Computed values

Crystal, Space group, System, Theory, Remark, M_tot(with vacancy) − M_tot(pristine) [μB]
orthorhombic In3Pt4La2, Cmce, neutral missing La atom, r²SCAN, -, 0.00
trigonal HfLi2N2, P-3m1, neutral missing N atom, r²SCAN, -, 0.00
tetragonal Hf3GeO8, I-42m, neutral missing Hf atom, r²SCAN, -, 0.00
tetragonal CuAgSe2, P42/ncm, neutral missing Ag atom, r²SCAN, -, 0.00
GdFe2Ge2, I4/mmm, neutral Fe vacancy, r²SCAN, -, -2.04
rhombohedral Sr6CaHfB6O18, R-3, neutral missing O atom, r²SCAN, -, 0.00
tetragonal ordered ZnSe0.2S0.8, I-4, neutral missing Zn atom, r2SCAN+rVV10, -, 0.94
tetragonal Zn2GeS4, I-42m, neutral missing S atom, r²SCAN, -, 0.00
monoclinic SnHgCu2Te2Se2, C2, neutral missing Cu atom, r2SCAN+rVV10, -, 0.00
orthorhombic ZrLu2O5, Cmcm, neutral missing O atom, r²SCAN, -, 0.00
orthorhombic ScBiSe3, Pnma, neutral missing Se atom, r²SCAN, -, 0.00
La(HCO2)3, R3m, neutral La vacancy, r²SCAN, -, 1
LaHf2N3, P-3m1, neutral N vacancy, r²SCAN, -, 0.00
orthorhombic CoTiSi, Pnma, neutral missing Ti atom, r²SCAN, -, -3.79
tetragonal NpRb2O4, I4/mmm, neutral missing O atom, r2SCAN+U, -, 0.00
cubic Ba2NiWO6 (barium nickel tungstate), Fm-3m, neutral missing W atom, r2SCAN+U, -, 2
rhombohedral Ir3MnCa2, R-3m, neutral missing Mn atom, r²SCAN, -, 1.15
chalcopyrite cadmium silicon arsenide, -, neutral missing Cd atom, r²SCAN, unsure, 0.00
Zr4PtCu, I422, neutral Cu vacancy, GGA-PBEsol, -, 0.00
hexagonal TaHf3N2, P63/mmc, neutral missing N atom, r²SCAN, -, 0.00
B2 BePd, -, neutral missing Pd atom, r²SCAN, -, 0.00
rhombohedral IrMg3O6, R3, neutral missing O atom, r²SCAN, -, 0.74
NiTeO4, P21/c, neutral O vacancy, r²SCAN, -, 0.00
tetragonal GaZn2CuTe4, I-42m, neutral missing Te atom, r²SCAN, -, 0.00